[r2SCAN] Sc4Ga4O11 (space group P1): r2SCAN Boltzmann-transport lattice thermal conductivity κl along the best-conducting direction at 300 K = 3.11 W/(m K)
[r2SCAN] In5Se5Br (space group Pmn21): r2SCAN Boltzmann-transport lattice thermal conductivity κl along the best-conducting direction at 300 K = 0.63 W/(m K)
[r2SCAN] CaZn2As2 (space group P-3m1), temperature: 300: r2SCAN Boltzmann-transport lattice thermal conductivity κl along the best-conducting direction at 300 K = 5.43 W/(m K), average lattice thermal conductivity κL at 300 K without isotope scattering (Boltzmann transport equation, r2SCAN) = 4.78 W/(m K), Γ_4ph/Γ_total of heat-carrying phonons at 300 K (r2SCAN, BTE) = 7.2 %, phonon mean free path at 50% cumulative lattice thermal conductivity at 300 K (BTE, r2SCAN) = 41.5 nm, r2SCAN phonon thermal conductivity in the a direction at 300 K from Boltzmann transport theory = 5.43 W/(m K), lattice thermal conductivity along the b axis at 300 K (BTE, r2SCAN) = 5.43 W/(m K)
[r2SCAN] LaSnO (space group R-3m), temperature: 300: r2SCAN Boltzmann-transport lattice thermal conductivity κl along the best-conducting direction at 300 K = 3.86 W/(m K), average lattice thermal conductivity κL at 300 K without isotope scattering (Boltzmann transport equation, r2SCAN) = 3.59 W/(m K), Γ_4ph/Γ_total of heat-carrying phonons at 300 K (r2SCAN, BTE) = 7.1 %, phonon mean free path at 50% cumulative lattice thermal conductivity at 300 K (BTE, r2SCAN) = 29.0 nm, r2SCAN phonon thermal conductivity in the a direction at 300 K from Boltzmann transport theory = 3.42 W/(m K), lattice thermal conductivity along the b axis at 300 K (BTE, r2SCAN) = 3.42 W/(m K)
[r2SCAN+rVV10] BaTe3 (space group P-421m): r2SCAN Boltzmann-transport lattice thermal conductivity κl along the best-conducting direction at 300 K = 0.96 W/(m K)
[r2SCAN] Cu2ZnGeTeS3 (space group Cm): r2SCAN Boltzmann-transport lattice thermal conductivity κl along the best-conducting direction at 300 K = 7.29 W/(m K)
[r2SCAN+rVV10] LuOF (space group P21/c): r2SCAN Boltzmann-transport lattice thermal conductivity κl along the best-conducting direction at 300 K = 9.70 W/(m K)
[r2SCAN] ZnGa2GeN4 (space group Pmn21), temperature: 300: r2SCAN Boltzmann-transport lattice thermal conductivity κl along the best-conducting direction at 300 K = 94.85 W/(m K), average lattice thermal conductivity κL at 300 K without isotope scattering (Boltzmann transport equation, r2SCAN) = 100.25 W/(m K), Γ_4ph/Γ_total of heat-carrying phonons at 300 K (r2SCAN, BTE) = 3.5 %, phonon mean free path at 50% cumulative lattice thermal conductivity at 300 K (BTE, r2SCAN) = 594.9 nm, r2SCAN phonon thermal conductivity in the a direction at 300 K from Boltzmann transport theory = 89.57 W/(m K), lattice thermal conductivity along the b axis at 300 K (BTE, r2SCAN) = 91.19 W/(m K)
[r2SCAN+rVV10] Rb2TeSe4 (space group C2/m): r2SCAN Boltzmann-transport lattice thermal conductivity κl along the best-conducting direction at 300 K = 1.41 W/(m K)
[r2SCAN] TlNbO4 (space group P2/c): r2SCAN Boltzmann-transport lattice thermal conductivity κl along the best-conducting direction at 300 K = 6.90 W/(m K)
[r2SCAN] Ca6HfO8 (space group Fm-3m): r2SCAN Boltzmann-transport lattice thermal conductivity κl along the best-conducting direction at 300 K = 7.53 W/(m K), relative increase in r²SCAN κ_lat at T = 300 K on removing phonon-isotope scattering = 0.85 %
[r2SCAN] RaTa8O14 (space group Pbam): r2SCAN Boltzmann-transport lattice thermal conductivity κl along the best-conducting direction at 300 K = 10.87 W/(m K)
[r2SCAN] LaAgOTe (space group P4/nmm): r2SCAN Boltzmann-transport lattice thermal conductivity κl along the best-conducting direction at 300 K = 1.72 W/(m K)
[r2SCAN+rVV10] AgZnInSe3 (space group C2221), temperature: 300: r2SCAN Boltzmann-transport lattice thermal conductivity κl along the best-conducting direction at 300 K = 1.01 W/(m K), average lattice thermal conductivity κL at 300 K without isotope scattering (Boltzmann transport equation, r2SCAN) = 0.88 W/(m K), Γ_4ph/Γ_total of heat-carrying phonons at 300 K (r2SCAN, BTE) = 36.9 %, phonon mean free path at 50% cumulative lattice thermal conductivity at 300 K (BTE, r2SCAN) = 6.4 nm, r2SCAN phonon thermal conductivity in the a direction at 300 K from Boltzmann transport theory = 0.73 W/(m K), lattice thermal conductivity along the b axis at 300 K (BTE, r2SCAN) = 0.89 W/(m K)
[r2SCAN] MgCdTe2 (space group R3m): r2SCAN Boltzmann-transport lattice thermal conductivity κl along the best-conducting direction at 300 K = 6.79 W/(m K)
[r2SCAN] Ag2MgGeO4 (space group Pc), temperature: 300: r2SCAN Boltzmann-transport lattice thermal conductivity κl along the best-conducting direction at 300 K = 0.81 W/(m K), average lattice thermal conductivity κL at 300 K without isotope scattering (Boltzmann transport equation, r2SCAN) = 0.75 W/(m K), Γ_4ph/Γ_total of heat-carrying phonons at 300 K (r2SCAN, BTE) = 29.7 %, phonon mean free path at 50% cumulative lattice thermal conductivity at 300 K (BTE, r2SCAN) = 1.2 nm, r2SCAN phonon thermal conductivity in the a direction at 300 K from Boltzmann transport theory = 0.81 W/(m K), lattice thermal conductivity along the b axis at 300 K (BTE, r2SCAN) = 0.66 W/(m K)